a Si dangling bond (backed by three O) with added Cl near the interface of SiO2 on the polar faces of 4H-SiC, 4.6 Å into the amorphous SiO2 from interface 1, the Si face, (0001), of 4H-SiC against SiO2 / HSE06 (remark: one site in one model) / net spin moment (charge state 0) 0.00 μB / length of the Cl atom's shortest bond, to Si (charge state 0) 2.014 Å / intrinsic atomic orbital (IAO) charge of the Cl atom (charge state 0) -0.27 e
Te on Mo's site in free-standing monolayer 2H-MoTe2 / HSE06 (remark: the spin is unsure; such sites, shapes and spins missed their lab check) / net spin moment (charge +1) 3 μB / net spin moment (charge 0) 2 μB
Si dangling bond (backed by three Si) near the interface of SiO2 on Si(001) under 1.5% biaxial tension, located in Si, interface 2 at a distance of 0.9 Å / HSE06 (remark: one site in one model) / net spin moment (charge state 0) 1 μB / length of the Si atom's shortest bond, to Si (charge state 0) 2.368 Å / intrinsic atomic orbital (IAO) charge of the Si atom (charge state 0) -0.02 e / largest Hirshfeld spin of one atom, on Si (charge state 0) 0.57 μB
vacant O site near the boundary between non-crystalline HfO2 and non-crystalline InGaZn4O7, mixed Hf/Zn coordination (3 Hf, 1 Zn), 3.1 Å inside a-HfO2 from interface 2 / HSE06 (remark: one site in one model) / net spin moment (charge state 0) 0.00 μB / shortest distance across the vacancy, Zn-Hf (charge state 0) 2.87 Å